Computed values

transition-state theory on r2SCAN+rVV10 predicts that the reaction Mo(CO)6 → Mo(CO)5* + CO at a full inhibitor layer of butylamine (bound by BuNH2 → C4H11N*; 1.7 per nm²) on amorphous Si3N4 with 4.3 NH2 and 4.3 NH per nm² (1.16 nm² cell, gas at 10 Pa) (remark: not checked against measurements; its edge-sharing tetrahedra may be unusually reactive; one patch of a glass that a learned potential made; the reference layer relaxed to a lower form; the slab has a lower form; with estimated vibrations) has an Arrhenius Ea of the reaction from the adsorbed state at 250 °C of 1.04 eV, a log10(A / s⁻¹) for the reaction from the adsorbed state at 250 °C of 12.5, a log10 of the surface reaction rate constant relative to the adsorbed state, k in s⁻¹, T = 250 °C of 2.5, a log10(k_rev/s⁻¹) at 250 °C of 5.3, an Arrhenius activation energy for product desorption into the gas phase at 250 °C of 0.16 eV and a log10 A (s⁻¹) for desorption of the gaseous product at 250 °C of 14.4.

r2SCAN + Boltzmann transport with a constant mean free path gives LaMg4Cu in P-62m (r2SCAN structure) (remark: this method missed its lab check; so anisotropic that a polycrystal's value can lie far from the mean) a 295 K ordinary Hall coeff. (low field, B along a, − for electrons, + for holes) of 1.50 ×10⁻¹⁰ m³/C, an ordinary Hall coefficient R0 in the low-field limit (T = 295 K, H ∥ c, negative for electrons) of 8.24 ×10⁻¹⁰ m³/C and a direction-averaged ordinary low-field Hall coefficient RH at 295 K (negative for electrons) of 3.75 ×10⁻¹⁰ m³/C.

HISS predicts that one N atom replacing one O atom in amorphous In-Ga oxide (In:Ga atomic ratio 1:1) (on a fourfold-coordinated O site with Ga (1.82, 2.01 Å) and In (2.16, 2.20 Å) neighbors in the defect-free host) (remark: a learned potential made the glass; not checked against measurements, and a related check on crystals missed; a single hole may be bound too weakly; one site in one model) has a (1+/0) defect level below the bottom of the conduction band of 0.07 eV and a (1+/0) defect level above the top of the valence band of 3.50 eV.

LAK on r2SCAN geometries predicts that an O atom (bonded to 2 Ga and 1 Zn; 3.69 Å from the defect) at an O vacancy (charge 0; the missing O was bonded to 2 Ga and 1 Zn; nearest metals Ga at 1.5 Å, Ga at 1.6 Å, Zn at 2.1 Å, Zn at 3.4 Å and Ga at 3.5 Å) in amorphous phase of In-Ga-Zn-O with 1:2:1 cation stoichiometry (remark: such values missed their lab check; a learned potential made the glass) has a ¹⁷O quadrupolar coupling constant C_Q of 5.82 MHz.

r2SCAN meta-GGA gives Os on Zr's site in monoclinic ZrO2 in P21/c (net spin 1 μB at charge -1 and 0 μB at charge -2) (remark: the carrier changes its orbital on the way; the host also self-traps holes; from an extrapolated curve; such barriers missed their lab check, and real ones can be far lower) a ΔEb for hole capture, q = -2 (classical, from potential energy curves along the configuration coordinate) of 1.97 eV.

optB86b-vdW on r2SCAN geometries predicts that the point defect Si_{Ti} in titanium diboride in #191 (chemical-potential range limited by precipitation of the pure elements or by vacancies forming spontaneously, without other compounds as competing phases) (remark: not checked against measurements; may not be converged with the cell's size) has a defect formation energy of dissolved Si, Ti-rich chemical potentials, bulk Si reference of 6.06 eV and a defect formation energy of dissolved Si, B-rich chemical potentials, bulk Si reference of 2.77 eV.

RPBE//rev-vdW-DF2 gives the elementary step SiH4* → SiH3* + H* on F-covered Mo(110) with 7.1 preadsorbed F atoms per nm² (simulation cell of 1.12 nm² in the surface plane) (remark: the layer rearranges into a higher form than its reference, and a lower one may exist; the clean surface's value is doubtful) a transition-state destabilization relative to the clean surface, both energies referenced to the gas (positive = less stable) of 1.07 eV.

ωB97M-V//ωB97X-D3(BJ) predicts that gaseous borazine has a cation energy change on optimisation from the neutral molecule's geometry of -0.33 eV.